DFT results

formula & space group & case & theory & remark & result \\
\hline
Ti4CuGa5 & P4/m & (101) surface, 13.1 Å film & DFT-PBEsol & - & calculated band gap Eg 0.0 eV \\
L12 TiRh3 & - & Pd substitutional on Rh (Pd(Rh)), 1 in 24 & vdW-DF-cx & doubtful: it includes the strain energy of another functional's geometry & substitution energy E_sub 0.0 eV \\
Se3 Ta1 Te1 W1 & P3m1 & Nb substitutional on Ta (Nb(Ta)) (next to 3 Se and 3 Te), 1 in 8 & rVV10 & doubtful: the cells may differ in a second way, such as a distortion that only some of them made, so their differences needn't come from the stated change & density of states within about 0.4 eV of the Fermi energy 0.440 states/eV per atom \\
Fe7 V6 & R-3m & (10-11) surface plane, 7.8 Å film & DFT-PBEsol & doubtful & electron work function 4.3 eV \\
Ge1 Nb2 O6 & Cc & - & DFT-HSE06 & - & a-axis length 16.84 Å; unit-cell edge length b 4.864 Å; cell length c 5.575 Å \\
Ba6 F1 O5 & C2/m & (010) surface plane, 17.4 Å film & DFT-HSE06 & - & calculated band gap Eg 0.0 eV \\
Cu2 Ge1 S1 Se2 & Cmc2_1 & (100) surface plane, 5.8 Å film & DFT-HSE06 & - & surface formation energy 0.2 J/m2 \\
Cl6 K2 Pu1 & C2/m & (110) surface plane, 17.6 Å film & DFT-HSE06 & - & E_vac − E_VBM 7.9 eV \\
Co3 Ga2 V1 & P4/mmm & (110) surface plane, 5.7 Å film & DFT-PBEsol & - & electron work function 4.7 eV \\
MgZn2-type KNa2 & - & (10-10) surface plane, 19.0 Å film & SOGGA & - & density of states within about 0.2 eV of the Fermi energy 0.554 states/eV per atom \\
Sb2 Sn1 Sr2 & P4/mbm & (100) surface plane, 12.3 Å film & DFT-r2SCAN & doubtful & density of states within about 0.2 eV of the Fermi energy 0.216 states/eV per atom \\
Nb7Ru & I4/mmm & neutral Nb vacancy (site 3 of 3), 32-atom cell, Nb-rich & PET-OMat-S (machine-learned potential) & - & formation energy E_f 3.1 eV \\
Ca1 O4 Ti2 & Cmcm & Mg substitutional on Ca (Mg(Ca)), 1 in 6 & DFT-HSE06 & - & substitution energy E_sub 1.4 eV \\
Br6 Pb6 S1 Se2 & C2/m & - & rev-vdW-DF2 & doubtful: it relaxed to a cell whose proportions differ from the given one's by over 8% & cell volume per atom 32 Å³ per atom \\
Al2 Ga2 Yb1 & I4/mmm & (100) surface plane, 6.2 Å film & DFT-r2SCAN & doubtful & density of states within about 0.2 eV of the Fermi energy 2.205 states/eV per atom \\
I3 Mn1 Rb1 & P-1 & neutral I vacancy (V(I)) (2-fold site), 30-atom cell & DFT-r2SCAN & - & net μ_spin per cell 1 μB; maximum spin magnetic moment on a single atom 4.405 μB \\
B2 Ca1 Pd8 Y1 & P-31m & neutral antisite B on the Pd sublattice (B(Pd)) (13-fold site), 36-atom cell & DFT-r2SCAN & - & density of states within about 0.4 eV of the Fermi energy 0.315 states/eV per atom \\
Cu6 Ga1 Mn1 & Amm2 & Co substitutional on Cu (Co(Cu)) (site 2 of 4), 1 in 24 & DFT-PBEsol & - & substitution energy E_sub 0.1 eV \\
As2 Cu1 Mg2 O8 & P-1 & neutral O vacancy (V(O)) (site 4 of 4), 26-atom cell & DFT-r2SCAN & doubtful & calculated widest DOS gap near the Fermi level EF 1.757 eV \\
Np2 Se5 & P4_2/nmc & Sb substitutional on Se (Sb(Se)) (4-fold site), 5% Sb & DFT-PBEsol & - & a-axis length 5.417 Å; cell length c 10.35 Å; average of the 4 shortest interatomic distances from the doping site 2.992 Å; atomic volume change ΔΩ/Ω0 1.127 % \\
O4 Sb1 Sc1 & C2/c & Se substitutional on O (Se(O)) (next to 2 Sb and 1 Sc), 1 in 16 & DFT-HSE06 & - & substitution energy E_sub 4.8 eV \\
wurtz-stannite AgCd2GaS4 & - & Bi substitutional on S (Bi(S)) (site 3 of 3), 1 in 16 & vdW-DF-cx & doubtful: differences from other cells or methods may come from unequal k-meshes, smearings or other settings & maximum spin magnetic moment on a single atom 0.480 μB \\
Ni5PbAs & P4/mmm & - & rev-vdW-DF2 & - & density of states within about 0.4 eV of the Fermi energy 0.559 states/eV per atom \\
Ag4 Sn3 Sr2 Zn1 & P-4m2 & neutral Ag vacancy (V(Ag)) (site 2 of 3), 30-atom cell, from the pure elements & PET-OMat-S (machine-learned potential) & - & formation energy E_f 0.7 eV \\